Computed values

Q: What does r2SCAN50 give for In4Ga2P3As3 (No. 156) (under 3 GPa pressure)?
A: The calculated E_gap is 3.26 eV.